Within optPBE-vdW, the chromium copper telluride CrCuTe$_{4}$ in P2/m is found to have an enthalpy of formation of -0.09 eV/atom.
CaYLiS3 in C2/m was studied in r2SCAN meta-GGA, where its mean atomic volume equals 21.2 Å3/atom.